DFT results

* a (110) superlattice of perovskite BaTiO3 and BaZrO3, 3 and 1 cation planes in turn, stress-free, space group Pmm2, pseudocubic axes a ≤ b: PBEsol on r²SCAN+rVV10 geometries (remark: not checked against measurements) mean Born effective charge of Zr along a 6.82 e, mean Born effective charge of Zr along b 6.82 e, mean Born effective charge of Zr along c 6.13 e, mean Born effective charge of O along a -3.13 e, mean Born effective charge of O along b -3.13 e, mean Born effective charge of O along c -2.74 e